crystal & symmetry & case & functional & remark & calculated band gap at large rigid separation [eV] \\
\hline
cubic Si & Fd-3m & cleavage along a (111) plane decorated with Cu interstitials, 1.95 Cu atoms/nm² (1 per 4 primitive surface cells), charge-neutral supercell, cleaved between atomic layers 2.36 Å apart & r2SCAN & on a k-mesh that may miss the band edges & 0.26 \\